First-principles data

H₃O⁺-assisted Si–N scission of Si(OSiH₃)(NH₂)₂-NHSiH₃ (SiON cluster model) by H₃PO₄ in water, 3 extra explicit H2O, [preassociated etchant] = 1 M, associative mechanism by PBE0-D3(BJ)/SMD//B3LYP-D4 (remark: this method missed its lab check) -> Gibbs energy of the sixth intermediate relative to the separated reactants (adduct, 25 °C) -106.7 kJ/mol, Gibbs energy of the seventh transition state relative to the separated reactants (Si-N breaks, 25 °C) -67.8 kJ/mol, Gibbs energy of the product complex relative to the separated reactants (25 °C) -122.2 kJ/mol